Calculated properties

[HSE06] ZrO2 (Pca2₁) doped with Ti at 18.8% of the cation sublattice, no applied stress, one SQS realization with cell contents Zr26Ti6O64 (remark: not checked against measurements): calculated VBM–CBM gap (counting any defect levels) = 4.71 eV
[r²SCAN] nitrogen at the Σ17 (530) symmetric grain boundary with tilt axis [001] in body-centred cubic molybdenum, solute in interstitial positions, 3.46 per nm² of boundary area: minimum N-Mo distance = 2.04 Å, Bader charge of the N solute = -1.53 e, solute-induced expansion normal to the boundary (relative to the clean boundary) = 0.17 Å
[r²SCAN+rVV10] initially clean rutile TiO2(110) with 1.7 adsorbed HBr molecules per nm², 1.15 nm² supercell (remark: sensitive to the slab's thickness): average Bader charge on added H atoms coordinated to 1 O = 0.62 e, mean H-O bond length for added H bonded to 1 O = 0.972 Å
[r²SCAN+rVV10] SiH2I2/Co(0001), clean surface, molecular adsorbate, areal density 1.19 nm⁻² (remark: at best metastable, as a reacted form is lower in r2SCAN+rVV10): Bader charge on the adsorbate (net, positive for electron loss) = 0.00 e, work function change upon adsorption = -1.48 eV, absolute Hirshfeld spin moment of the adsorbate = 0.05 μB
[r²SCAN] an O vacancy holding one H in amorphous In-Zn oxide (In:Zn = 1:2), charge +1, with H bonded to Zn at 1.66 Å, Zn at 1.67 Å, and 2.50 Å from the nearest O (remark: a learned potential made the glass; this method's wavenumbers just missed their lab check): highest hydrogen mode frequency, harmonic = 1631 cm⁻¹, q_Bader(H) = -0.44 e
[rev-vdW-DF2] the reaction CH2NH* → CHNH* + H* on Pt(111) (remark: this method missed its lab check): activation barrier relative to the adsorbed reactant = 0.72 eV, ETS − E(gas-phase reactant) = -0.85 eV
[binary-encounter-Bethe (BEB) theory on Hartree-Fock orbitals with an ωB97M-V threshold] gaseous Si(NH2)(OMe), name: amido(methoxo)silicon (remark: not checked against measurements): total electron ionization cross section at 10 eV = 0.240 Å², total electron ionization cross section at 12 eV = 0.750 Å², total electron ionization cross section at 15 eV = 1.79 Å², total electron ionization cross section at 20 eV = 3.72 Å², total electron ionization cross section at 30 eV = 6.77 Å², total electron ionization cross section at 50 eV = 9.32 Å²
[r²SCAN with semicore states] amorphous In-Ga-Zn-O (In:Ga:Zn = 3:1:2), O atom (bonded to 4 In at 2.09 to 2.40 Å), undefected host, quenched structure no. 6 (remark: such values missed their lab check; a learned potential made the glass): nuclear quadrupole coupling constant C_Q of ¹⁷O = 1.92 MHz
[scalar-relativistic r²SCAN] free pair of neutral rhodium and tantalum atoms, lowest-energy state found, separate α and β spatial orbitals: ⟨S²⟩(R = 0.8 Å) = 2.55, ⟨S²⟩(R = 0.9 Å) = 2.02, ⟨S²⟩(R = 1 Å) = 2.13, ⟨S²⟩(R = 1.1 Å) = 2.20, ⟨S²⟩(R = 1.2 Å) = 1.06, ⟨S²⟩(R = 1.3 Å) = 2.01
[rev-vdW-DF2] clean (001) surface of monoclinic WO3, ordered monolayer of the thiol C18H38S (R-SH → RS* + H*, R = octadecyl, H* on a surface anion), 1.84 molecules/nm², 1 per cell (remark: not checked against measurements; protons moved, so the layer isn't quite the equation's product): average reaction energy per adsorbate (uncoated surface and gas as reference, negative = favourable) = -2.31 eV, SAM formation energy per area vs the unfunctionalized surface and gas-phase precursor (favorable when negative) = -4.3 eV/nm²
[ωB97M-V//ωB97X-D3(BJ)] gaseous AuBr3, name: gold tribromide (remark: not checked against measurements; spin-contaminated): vertical ionisation energy (VIE) = 9.97 eV
[optB86b-vdW on r²SCAN geometries] tantalum aluminum carbide Ta2AlC [P6_3/mmc], migration of the aluminum vacancy, diffusion of a constituent element (remark: the same calculation in r2SCAN missed its lab check; diffusion in real samples may be far faster): Q with thermal equilibrium vacancies (relative to bulk Al) = 3.57 eV
[r²SCAN] InGaZnO4 (amorphous), Ga atom (bonded to 4 O; 3.51 Å from the defect) at an O vacancy holding one H (charge -1; as H on metal; the missing O was bonded to 2 In, 1 Ga and 1 Zn; nearest metals In at 1.6 Å, In at 2.0 Å, Zn at 2.2 Å, Ga at 3.3 Å and Ga at 3.4 Å) (remark: such values missed their lab check; a learned potential made the glass; metals trap two of the electrons, and in HSE06 such forms are almost never as stable as charge +1): ⁷¹Ga quadrupolar coupling constant C_Q = -10.8 MHz, asymmetry parameter η of the electric field gradient tensor = 0.84
[r²SCAN+rVV10] perovskite (SrTiO3)_4 cell with 1 H inserted interstitially and Al occupying 1 of the Ti positions, stress-free P1 cell, most stable ordering found, pseudocubic frame with a ≤ b ≤ c (remark: this method missed its lab check; the cell is polar, so this may be a frozen ferroelectric's response; omits the quantum motion that keeps real SrTiO3 non-polar): frequency of the soft mode polarized along a = 162 cm⁻¹, b-axis soft-mode frequency = 56 cm⁻¹, soft-mode wavenumber along c = 130 cm⁻¹, relative contribution of the soft mode to the lattice dielectric constant along a = 0.23, proportion of the ionic dielectric response along b arising from the soft phonon = 0.94, soft-mode fraction of the ionic dielectric tensor component ε_ion,cc = 0.53
[HSE06 on r²SCAN geometries] amorphous In-Ga oxide (In:Ga = 1:2), O atom (bonded to 3 Ga; 3.58 Å from the defect) at an O vacancy holding one H (charge -1; as H on metal; the missing O was bonded to 4 Ga; nearest metals Ga at 1.7 Å, Ga at 2.0 Å, Ga at 2.2 Å, Ga at 2.2 Å and Ga at 3.3 Å) (remark: such values missed their lab check; a learned potential made the glass; it may ionize in a larger cell; metals trap two of the electrons, and in HSE06 such forms are almost never as stable as charge +1): nuclear quadrupole coupling constant C_Q of ¹⁷O = 6.19 MHz
[r²SCAN+rVV10] antipolar Pbca HfO2 with cation-site fractions of 12.5% Mo and 6.25% compensating vacancies, no applied stress, one SQS realization with cell contents Hf26Mo4O64 (remark: not checked against measurements): short lattice constant of the pseudocubic cell = 4.946 Å, intermediate pseudo-cubic cell parameter = 5.039 Å, length of the longest pseudocubic cell edge = 5.203 Å
[binary-encounter-Bethe (BEB) theory on Hartree-Fock orbitals with an ωB97M-V threshold] gaseous nOctSH, name: 1-octanethiol (remark: not checked against measurements): total electron ionization cross section at 10 eV = 0.195 Å², total electron ionization cross section at 12 eV = 0.637 Å², total electron ionization cross section at 15 eV = 2.83 Å², total electron ionization cross section at 20 eV = 8.28 Å², total electron ionization cross section at 30 eV = 16.4 Å², total electron ionization cross section at 50 eV = 23.3 Å²
[B2GP-PLYP-D3(BJ)//ωB97X-D3(BJ)] gaseous ZrFCl3, name: trichlorofluorozirconium: vertical ionisation energy (VIE) = 11.89 eV
[r²SCAN+rVV10] bare W(110) surface, reaction Hf(NMe2)4 → C8H23HfN4* + H* (by C-H scission; Hf(NMe2)4 = tetrakis(dimethylamido)hafnium) at a full inhibitor layer of ethanol (bound by EtOH → C2H5O* + ½ H2; 6.7 per nm²), surface cell area 1.48 nm² (remark: not checked against measurements; an unconfirmed saddle; the inhibitors move aside, over an unknown barrier): saddle-point energy relative to the isolated reactants = 1.44 eV, activation barrier relative to the adsorbed state = 2.17 eV, inhibitor-induced shift in transition-state energy (inhibited minus uninhibited surface, each at its best site) = 5.06 eV
[transition-state theory on HSE06-D3(BJ)//r²SCAN+rVV10] amorphous HfO2 surface with an OH density of 6.7 nm⁻², reaction C5H13O2Si* + H* → C3H8 + C2H6O2Si* at a full inhibitor layer of trimethoxy(propyl)silane (bound by Si(nPr)(OMe)3 + H* → SiC5H13O2* + CH4O; 2.5 per nm²), surface cell area 1.19 nm² (remark: r2SCAN+rVV10 missed its lab check on layers' densities and losses; one patch of a glass that a learned potential made; the loss may only thin the layer; with estimated vibrations): log10 of net reaction events per site per second at 150 °C, disregarding competing reactions = -13.2, log10 of net reaction events per site per second at 250 °C, disregarding competing reactions = -7.9, log10 of net reaction events per site per second at 350 °C, disregarding competing reactions = -4.4, log10 of net reaction events per site per second at 450 °C, disregarding competing reactions = -1.8
[HSE06 on r²SCAN geometries] amorphous In-Ga-Zn-O (In:Ga:Zn = 1:1:4), O atom (bonded to 3 In and 1 Zn; 3.60 Å from the defect) at interstitial H (charge -1; as a hydroxyl; nearest metals Zn at 2.2 Å, Zn at 2.7 Å, In at 2.7 Å, Zn at 2.7 Å and Zn at 2.8 Å) (remark: such values missed their lab check; a learned potential made the glass; it may ionize in a larger cell; metals trap two of the electrons, and in HSE06 such forms are almost never as stable as charge +1): nuclear quadrupole coupling constant C_Q of ¹⁷O = -1.86 MHz
[ωB97X-V] gas-phase ligand-exchange intermediate (reactants WOF4 + Al(CH3)3, products WO(CH3)F3 + Al(CH3)2F), singlet, both breaking and forming bonds present: Al-F bond distance (bond that forms during the reaction) = 1.89 Å, bond order (Mayer) of the Al–F bond formed on going from reactants to products = 0.45
[r²SCAN] a-In-Zn-O (cation ratio In:Zn = 1:1), O atom (bonded to 1 In and 3 Zn; 3.22 Å from the defect) at an O vacancy (charge 0; the missing O was bonded to 1 In and 3 Zn; nearest metals Zn at 1.5 Å, Zn at 1.7 Å, Zn at 1.7 Å, Zn at 2.7 Å and In at 3.0 Å) (remark: such values missed their lab check; a learned potential made the glass; it may ionize in a larger cell; includes a lasting rearrangement of the glass): nuclear quadrupole coupling constant C_Q of ¹⁷O = -1.61 MHz, asymmetry parameter η of the electric field gradient tensor = 0.23
[binary-encounter-Bethe (BEB) theory on Hartree-Fock orbitals with an ωB97M-V threshold] gaseous CHFI2, name: fluorodiiodomethane (remark: not checked against measurements): total electron ionization cross section at 10 eV = 0.112 Å², total electron ionization cross section at 12 eV = 1.19 Å², total electron ionization cross section at 15 eV = 3.34 Å², total electron ionization cross section at 20 eV = 6.30 Å², total electron ionization cross section at 30 eV = 9.93 Å², total electron ionization cross section at 50 eV = 12.4 Å²
[r²SCAN on HSE06 geometries] monoclinic Ga2O3, gallium-site copper (CuGa), charge -1, spin 1/2, on the Ga site with 6 O at a mean 2.00 Å, about C1 symmetry, nucleus: O with 3 Ga at 1.84 to 2.02 Å and 1 Cu at 2.21 Å, 2.21 Å from the atom with the most spin: Voronoi atomic spin population ρ = 0.024 electrons
[PBEsol] β-Si3N4(0001) with 6.0 Si-H and 6.0 NH per nm², band of the bend of SiH bonded to three N (the lower in wavenumber of 2 such; 15 modes per cell), 1.5 nm² surface cell (remark: such values missed their lab check in r2SCAN+rVV10): intensity-weighted ⟨ν̃_harm⟩ = 809 cm⁻¹
[LAK on r²SCAN geometries] amorphous In-Ga-Zn-O (In:Ga:Zn = 10:1:1), In atom (bonded to 4 O; 3.67 Å from the defect) at an O vacancy holding one H (charge -1; as H on metal; the missing O was bonded to 4 In; nearest metals In at 1.7 Å, In at 1.9 Å, In at 2.2 Å, In at 3.1 Å and In at 3.7 Å) (remark: such values missed their lab check, which had only other elements; a learned potential made the glass; it may ionize in a larger cell; metals trap two of the electrons, and in HSE06 such forms are almost never as stable as charge +1): ¹¹⁵In quadrupolar coupling constant C_Q = 103 MHz
[transition-state theory on rev-vdW-DF2//r²SCAN+rVV10] amorphous Al2O3 surface with an OH density of 7.2 nm⁻², reaction C4H11O3Si* + H* → C4H10 + H2O3Si* at a full inhibitor layer of butyltrihydroxysilane (bound by Si(nBu)(OH)3 + OH* → SiC4H11O3* + H2O; 3.6 per nm²), surface cell area 1.11 nm² (remark: r2SCAN+rVV10 missed its lab check on layers' densities and losses; one patch of a glass that a learned potential made; the slab has a lower form): Arrhenius activation energy for desorption of the gaseous product at 250 °C = 0.26 eV, log10 of the desorption rate constant of the gaseous product in s⁻¹ at 250 °C = 12.9
[PBE0-D3(BJ)] gaseous GaMe2(CH2Ph): shortest Ga–C bond distance between the central atom and a ligand = 1.961 Å, maximum Ga-C distance between the central atom and its ligands = 1.989 Å, intrinsic atomic orbital (IAO) charge of the central Ga atom = 0.93 e, Q_Bader of the central Ga = 1.31 e
[ωB97M-V//ωB97X-D3(BJ)] CF2I⁺ formation from gas-phase CF2ClI (e⁻ + CF2ClI → CF2I⁺ + Cl + 2e⁻): thermochemical reaction threshold ΔE(0 K) = 11.45 eV
[B2GP-PLYP-D3(BJ)//ωB97X-D3(BJ)] dissociative electron ionisation of an isolated InH2(NiPr2) molecule giving neutral InH(NiPr2), H⁺ and 2 outgoing electrons (remark: not checked against measurements): thermochemical reaction threshold ΔE(0 K) = 16.51 eV
[HSE06-D3(BJ)//r²SCAN+rVV10] SrF2(111), reaction Sr* + 2 F* + H2(g) → Sr vacancy + SrHF(g) + HF(g) at a top Sr atom (originally bonded to 7 F), 1.29 nm² cell (remark: r2SCAN+rVV10 missed its lab check on which materials etch): net reaction energy per atom removed = 8.75 eV